With r²SCAN, we obtain for La₈PtCu₂ (space group C2/m) a bulk resistivity times mean free path along the axis where the product is largest of 36.2 ×10⁻¹⁶ Ω m².